DFT results

formula  symmetry  case  theory  remark  result  experiment
P2SbSr4  I-42d  -  optB88-vdW  -  near-Fermi-level density of states (DOS, window half-width ≈ 0.4 eV) 0.811 states/eV per atom  -
Al5CoSc3  Amm2  neutral Sc antisite on the Al site (6-fold site), 36-atom cell  r2SCAN+rVV10  -  near-Fermi-level density of states (DOS, window half-width ≈ 0.4 eV) 0.505 states/eV per atom  -
Ir8Nb(110) slab  I4/mmm  11.6 Å film  LDA  doubtful: it includes the strain energy of another functional's geometry  specific surface energy 3.6 J/m²  -
I4Mn  P-1  -  HSE06  -  largest local spin magnetic moment μ_spin 4.025 Bohr magnetons  -
S5Sc5Se(100) slab  C2/m  10.9 Å film  v2-sregTM  -  near-Fermi-level density of states (DOS, window half-width ≈ 0.2 eV) 0.469 states/eV per atom  -
CaPb4S5(001) slab  Immm  10.4 Å film  HSE06  -  IP 4.7 eV  -
AsGa4NP2(010) slab  Cm  9.3 Å film  HSE12  -  calculated min. direct gap 2.187 eV  -
AlErNi  P-62m  -  PBEsol  -  net magnetization 0.9 μB/atom  saturation moment per atom = 2.47 μB (Fe2P type, extrapolated from fields up to 20 kOe)